compound; space group; case; theory; remark; equilibrium activation energy of diffusion by Ni vacancies, from its most stable site (Ni-rich) [eV]; equilibrium activation energy of diffusion by Al vacancies, from its most stable site (Ni-rich) [eV]; equilibrium activation energy of diffusion by Ni vacancies, from its most stable site (Al-rich) [eV]; equilibrium activation energy of diffusion by Al vacancies, from its most stable site (Al-rich) [eV]
Al3 Ni2; #164; Mn solute, rich limits set by the pure elements or spontaneous vacancies, ignoring other compounds; r2SCAN; "this method missed its lab check; this route is in doubt"; 6.35; 2.88; 3.01; 4.86